Simulation summary

Within GGA-PBEsol, InGa2Al3Sb6 (space group Pmm2) (remark: without LO-TO splitting) is found to have a highest zone-center phonon frequency of 322 cm⁻¹.